{"compound": "NiGaP", "space_group": "F-43m, cubic", "method": "r²SCAN-L", "density of states within about 0.2 eV of the Fermi level [states/eV per atom]": 0.303, "mean Fermi velocity [10⁵ m/s]": 5.989}
{"compound": "ordered Hf0.25Zr0.25Ti0.5N", "space_group": "I4/mmm, tetragonal", "method": "HSE06", "density of states within about 0.2 eV of the Fermi level [states/eV per atom]": 0.328}
{"compound": "MgNi2Al", "space_group": "Fm-3m, cubic", "method": "WC", "density of states within about 0.2 eV of the Fermi level [states/eV per atom]": 0.578, "mean Fermi velocity [10⁵ m/s]": 5.682}
{"compound": "barium digermanide", "space_group": "P-3m1, trigonal", "method": "HSE12s", "density of states within about 0.2 eV of the Fermi level [states/eV per atom]": 0.088}
{"compound": "BaAgAl3", "space_group": "I4mm, tetragonal", "system": "in the unit cell of BaAgGa3", "method": "HSE06", "density of states within about 0.2 eV of the Fermi level [states/eV per atom]": 0.379}
{"compound": "YNbN2", "space_group": "P63/mmc, hexagonal", "method": "MS-B86bl", "density of states within about 0.2 eV of the Fermi level [states/eV per atom]": 0.011}
{"compound": "ScAg5Si", "space_group": "P4/mmm, tetragonal", "system": "in the unit cell of ScPt5Si", "method": "rev-vdW-DF2", "density of states within about 0.2 eV of the Fermi level [states/eV per atom]": 0.562}
{"compound": "rubidium hexafluorotungstate(V)", "space_group": "R-3, rhombohedral", "method": "r²SCAN", "remark": "doubtful: the cells may be in different spin or electronic states, so their differences needn't come from the stated change", "density of states within about 0.2 eV of the Fermi level [states/eV per atom]": 1.946}
{"compound": "PdAgO2", "space_group": "R-3m, rhombohedral", "method": "TM", "density of states within about 0.2 eV of the Fermi level [states/eV per atom]": 0.639, "mean Fermi velocity [10⁵ m/s]": 2.853}
{"compound": "ordered SrCd2Al0.5In0.5Si", "space_group": "C2, monoclinic", "system": "at p = 0.5 GPa", "method": "PBEsol", "density of states within about 0.2 eV of the Fermi level [states/eV per atom]": 0.227}
{"compound": "NbPd2", "space_group": "Immm", "method": "TM", "density of states within about 0.2 eV of the Fermi level [states/eV per atom]": 0.619, "mean Fermi velocity [10⁵ m/s]": 5.482}
{"compound": "In5N4P", "space_group": "R3m", "system": "-2.25% uniaxial strain along [0001], other dimensions held", "method": "rev-vdW-DF2", "density of states within about 0.2 eV of the Fermi level [states/eV per atom]": 0.066}
{"compound": "PdIn", "space_group": "P213, cubic", "method": "HSE06", "density of states within about 0.2 eV of the Fermi level [states/eV per atom]": 0.245}
{"compound": "Cd3SnSe2Te2", "space_group": "Fmm2, orthorhombic", "method": "PBEsol", "density of states within about 0.2 eV of the Fermi level [states/eV per atom]": 0.194}
{"compound": "Ti4Al3", "space_group": "P6/mmm, hexagonal", "method": "WC", "density of states within about 0.2 eV of the Fermi level [states/eV per atom]": 0.594}
{"compound": "D022 VNi3", "system": "-0.75% isotropic strain within the (001) plane", "method": "LDA", "density of states within about 0.2 eV of the Fermi level [states/eV per atom]": 0.680, "mean Fermi velocity [10⁵ m/s]": 2.724}
{"compound": "NbPt2", "space_group": "Immm, orthorhombic", "system": "uniaxial [010] strain of +2%", "method": "optB86b-vdW", "density of states within about 0.2 eV of the Fermi level [states/eV per atom]": 0.554, "mean Fermi velocity [10⁵ m/s]": 6.196, "energy relative to the unstrained cell [meV/atom]": 4.253, "uniaxial stress, positive in tension [GPa]": 4.411}
{"compound": "Sr5Ga", "space_group": "P4/mmm, tetragonal", "method": "LDA", "density of states within about 0.2 eV of the Fermi level [states/eV per atom]": 1.103}
{"compound": "Mg6In2C", "space_group": "P4/mmm, tetragonal", "method": "r²SCAN+rVV10", "remark": "doubtful: the average over energy may be far from the value at the Fermi level itself, and can even change the other way", "density of states within about 0.2 eV of the Fermi level [states/eV per atom]": 0.332}
{"compound": "TiRhAl5", "space_group": "P4/mmm, tetragonal", "method": "mBEEF", "density of states within about 0.2 eV of the Fermi level [states/eV per atom]": 0.353}
{"compound": "In2Al3As3Bi2", "space_group": "R3m, rhombohedral", "method": "HSE06", "density of states within about 0.2 eV of the Fermi level [states/eV per atom]": 0.045}
{"compound": "TiPd7", "space_group": "I4/mmm", "method": "HSE06", "density of states within about 0.2 eV of the Fermi level [states/eV per atom]": 0.485}
{"compound": "half-Heusler CoNbSb", "space_group": "F-43m", "method": "HISS", "remark": "doubtful: the cells may be in different spin or electronic states, so their differences needn't come from the stated change", "density of states within about 0.2 eV of the Fermi level [states/eV per atom]": 0.613, "mean Fermi velocity [10⁵ m/s]": 4.432}
{"compound": "Zr2MoAu", "space_group": "P4/mmm, tetragonal", "method": "PBEsol", "density of states within about 0.2 eV of the Fermi level [states/eV per atom]": 0.788, "mean Fermi velocity [10⁵ m/s]": 3.974}
{"compound": "Sc2NbAlC", "space_group": "P4/mmm", "method": "PBEsol", "density of states within about 0.2 eV of the Fermi level [states/eV per atom]": 0.569, "shear modulus (Hill average) [GPa]": 93.53, "Young's modulus (Hill average) [GPa]": 227.4, "elastic constant C11 [GPa]": 265.5, "elastic constant C12 [GPa]": 37.10, "elastic constant C13 [GPa]": 66.96}
{"compound": "Ge4C", "space_group": "R3m, rhombohedral", "system": "+3% biaxial (0001) strain at constant perpendicular cell length", "method": "optPBE-vdW", "density of states within about 0.2 eV of the Fermi level [states/eV per atom]": 0.111}
{"compound": "Nb3In", "space_group": "P4/mmm", "method": "LDA", "remark": "doubtful", "density of states within about 0.2 eV of the Fermi level [states/eV per atom]": 0.662, "mean Fermi velocity [10⁵ m/s]": 2.999}
{"compound": "CdCu4O5", "space_group": "I-4m2, tetragonal", "method": "LDA", "density of states within about 0.2 eV of the Fermi level [states/eV per atom]": 0.990}
{"compound": "CoNiB2", "space_group": "Amm2", "method": "LDA", "density of states within about 0.2 eV of the Fermi level [states/eV per atom]": 0.515, "mean Fermi velocity [10⁵ m/s]": 3.278}
{"compound": "YScCu4", "space_group": "C2/m, monoclinic", "method": "r²SCAN", "density of states within about 0.2 eV of the Fermi level [states/eV per atom]": 0.377, "shear modulus (Hill average) [GPa]": 27.92, "Young's modulus (Hill average) [GPa]": 75.57, "Poisson's ratio (Hill average)": 0.353, "longitudinal speed of sound in a polycrystal [km/s]": 4.312, "transverse speed of sound in a polycrystal [km/s]": 2.055}
{"compound": "Mn2OsSi", "space_group": "Pmmm, orthorhombic", "system": "-1.2% isotropic strain within the (100) plane", "method": "PBEsol+SOC", "remark": "doubtful", "density of states within about 0.2 eV of the Fermi level [states/eV per atom]": 0.639, "largest spin moment on one atom [μB]": 2.605, "largest orbital moment on one atom, in size [μB]": 0.043}
{"compound": "ordered Sn0.2Ge0.8", "space_group": "R3m, rhombohedral", "system": "uniaxial [0001] strain of -0.8%", "method": "HSE06", "density of states within about 0.2 eV of the Fermi level [states/eV per atom]": 0.021, "energy relative to the unstrained cell [meV/atom]": 0.667, "uniaxial stress, positive in tension [GPa]": -1.068}